{"compound": "film of BiGaO3(001) (Pcca) on La2Si2O7(011) (P2_1/c)", "method": "r²SCAN+rVV10", "work of separation [J/m²]": 0.769, "minimum atom–atom distance between film and substrate [Å]": 2.31, "dipole potential step across the interface [eV]": 0.348}
{"compound": "film of Ag(100) (Fm-3m) on SrTe(100) (Fm-3m)", "method": "r²SCAN+rVV10", "minimum atom–atom distance between film and substrate [Å]": 3.05, "dipole potential step across the interface [eV]": 1.17}
{"compound": "Pm-3n W(100) on P-1 Ca2V2O7(101)", "method": "r²SCAN+rVV10", "minimum atom–atom distance between film and substrate [Å]": 1.92, "dipole potential step across the interface [eV]": 1.53}
{"compound": "film of InGaN2(010) (Pmc2_1) [wurtzite (10-10)] on InPO4(011) (Cmcm), coincidence cell 2", "method": "r²SCAN+rVV10", "work of separation [J/m²]": 1.39, "minimum atom–atom distance between film and substrate [Å]": 1.94, "dipole potential step across the interface [eV]": -1.16}
{"compound": "4H SiC(0001)A/Ba3Nb2O8(0001) (R-3m) heterointerface", "method": "r²SCAN+rVV10 with HSE06 band edges", "VBM of SiC relative to Ba3Nb2O8 [eV]": 3.20, "CBM of SiC relative to Ba3Nb2O8 [eV]": 0.156}
{"compound": "film of ZrTe(11-20) (P-6m2) on AgInO2(11-20) (R-3m)", "method": "r²SCAN+rVV10", "minimum atom–atom distance between film and substrate [Å]": 1.88, "dipole potential step across the interface [eV]": -0.436}
{"compound": "film of LiGa(110) (Fd-3m) on CdSe(110) (F-43m)", "method": "r²SCAN+rVV10", "remark": "this method failed a lab check: work of separation", "work of separation [J/m²]": 1.28}
{"compound": "BN/phosphorene vdW heterojunction", "method": "r²SCAN+rVV10 with HSE06 band edges", "remark": "this method failed a lab check: barrier for holes", "VBM of phosphorene relative to BN [eV]": 1.34}
{"compound": "film of SrTiO3(110) (Pm-3m) on La3TaO7(001) (Cmcm)", "method": "r²SCAN+rVV10", "work of separation [J/m²]": 1.21, "minimum atom–atom distance between film and substrate [Å]": 2.09, "dipole potential step across the interface [eV]": -0.216}
{"compound": "GaSb0.3125P0.6875/Mg0.875Hg0.125S heterostructure, (110) orientation, at the in-plane lattice constant of Ge", "method": "HSE06+SOC", "remark": "this method failed a lab check: barrier for electrons", "CBM of Mg0.875Hg0.125S relative to GaSb0.3125P0.6875 [eV]": -0.299}
{"compound": "1L-phosphorene/Ta2Se", "method": "r²SCAN+rVV10 with HSE06 band edges", "remark": "this method failed a lab check: a barrier's change between two contacts, against spectra", "Schottky barrier Φ_n [eV]": 0.317, "Schottky barrier Φ_p [eV]": 1.20}
{"compound": "Pnma LaRhO3(100) on P-43m Cu3VS4(110)", "method": "r²SCAN+rVV10", "work of separation [J/m²]": 1.40, "minimum atom–atom distance between film and substrate [Å]": 2.01, "dipole potential step across the interface [eV]": -0.154}
{"compound": "Na2O(111) (Fm-3m)/CaMoO4(112) (I4_1/a) heterointerface", "method": "r²SCAN+rVV10 with HSE06 band edges", "VBM of Na2O relative to CaMoO4 [eV]": 3.62, "CBM of Na2O relative to CaMoO4 [eV]": 2.39}
{"compound": "film of PtSe2(0001) (P-3m1) on GeTe(111) (Fm-3m)", "method": "r²SCAN+rVV10 with HSE06 band edges", "remark": "this method failed a lab check: a barrier's change between two metals on one substrate", "Schottky barrier Φ_n [eV]": 0.384, "Schottky barrier Φ_p [eV]": -0.102}
{"compound": "film of NdTe(100) (Fm-3m) on Y2Ti2O7(100) (Fd-3m)", "method": "r²SCAN+rVV10", "remark": "this method failed a lab check: work of separation", "work of separation [J/m²]": 1.03}
{"compound": "film of Zr2InN(0001) (P6_3/mmc) on InPO4(001) (Cmcm)", "method": "r²SCAN+rVV10", "minimum atom–atom distance between film and substrate [Å]": 2.19, "dipole potential step across the interface [eV]": 0.120}
{"compound": "film of Pt(111) (Fm-3m) on HfO2(110) (Pca2_1), coincidence cell 2", "method": "r²SCAN+rVV10", "minimum atom–atom distance between film and substrate [Å]": 2.07, "dipole potential step across the interface [eV]": 1.62}
{"compound": "I41/amd Mg2NF(101) on R-3m TlBiS2(0001)", "method": "r²SCAN+rVV10 with HSE06 band edges", "VBM of Mg2NF relative to TlBiS2 [eV]": -0.551, "CBM of Mg2NF relative to TlBiS2 [eV]": 2.72}
{"compound": "film of AlSb(110) (F-43m) on Ag2O3(010) (Fdd2)", "method": "r²SCAN+rVV10", "work of separation [J/m²]": 6.44, "minimum atom–atom distance between film and substrate [Å]": 1.68, "dipole potential step across the interface [eV]": -1.45}
{"compound": "film of PtGe2(110) (Pnnm) on Ag2SO4(011) (Fddd)", "method": "r²SCAN+rVV10 with HSE06 band edges", "remark": "this method failed a lab check: a barrier's change between two metals on one substrate", "Schottky barrier Φ_n [eV]": 1.03, "Schottky barrier Φ_p [eV]": 2.13}
{"compound": "monolayer SnO on TaN(100)", "method": "r²SCAN+rVV10 with HSE06 band edges", "remark": "the sheet didn't stay whole; this method failed a lab check: a barrier's change between two contacts, against spectra", "Schottky barrier Φ_n [eV]": 1.81, "Schottky barrier Φ_p [eV]": 2.18}
{"compound": "MgTiO3(10-14) (R-3)/Zn2SiO4(11-20) (R-3) heterointerface", "method": "r²SCAN+rVV10 with HSE06 band edges", "VBM of MgTiO3 relative to Zn2SiO4 [eV]": -0.264, "CBM of MgTiO3 relative to Zn2SiO4 [eV]": 0.152}
{"compound": "film of SnWO4(010) (Pnna) on Ta3N5(110) (Cmcm)", "method": "r²SCAN+rVV10", "work of separation [J/m²]": 0.512, "minimum atom–atom distance between film and substrate [Å]": 2.00, "dipole potential step across the interface [eV]": -0.340}
{"compound": "MgRh2O4(100) (Fd-3m)/InP(100) (F-43m) heterointerface, coincidence cell 2", "method": "r²SCAN+rVV10 with HSE06 band edges", "VBM of MgRh2O4 relative to InP [eV]": -0.197, "CBM of MgRh2O4 relative to InP [eV]": 1.54}
{"compound": "1L-SnSe/NbS2", "method": "r²SCAN+rVV10", "unrelaxed interfacial cleavage energy [J/m²]": 0.486, "interface distance d [Å]": 2.96, "WF of the contact [eV]": 6.27, "vacuum level shift on adding the 2D layer [eV]": -1.36}
{"compound": "SrTa2O6(001) (Pnma)/Si(110) (Fd-3m) heterointerface", "method": "r²SCAN+rVV10 with HSE06 band edges", "VBM of SrTa2O6 relative to Si [eV]": -4.07, "CBM of SrTa2O6 relative to Si [eV]": -0.386}
{"compound": "P42/mnm RuO2(110) on Immm Rb2PtS2(011)", "method": "r²SCAN+rVV10", "remark": "this method failed a lab check: work of separation", "work of separation [J/m²]": 0.819}
{"compound": "film of YSi2(103) (I4_1/amd) on MoTe2(0001) (P6_3/mmc)", "method": "r²SCAN+rVV10", "minimum atom–atom distance between film and substrate [Å]": 3.01, "dipole potential step across the interface [eV]": 0.0662}
{"compound": "orthorhombic strontium bismuth niobate", "method": "r2SCAN", "K_0 [GPa]": 72}
{"compound": "HgMgSe2", "space_group": "I-42d", "system": "(110) surface plane", "method": "r2SCAN", "surface energy [J/m²]": 0.35}
{"compound": "film of TiN(100) (Fm-3m) on MoO3(100) (Pnma)", "method": "r²SCAN+rVV10", "minimum atom–atom distance between film and substrate [Å]": 1.91, "dipole potential step across the interface [eV]": -3.79}
{"compound": "GaAs/In0.5Al0.5As on In0.5Al0.5As0.3125P0.6875(110)", "method": "HSE06+SOC", "CBM of In0.5Al0.5As relative to GaAs [eV]": 0.312, "VBM of GaAs relative to In0.5Al0.5As [eV]": 0.166, "calculated band gap of GaAs [eV]": 1.03, "calculated band gap of In0.5Al0.5As [eV]": 1.51}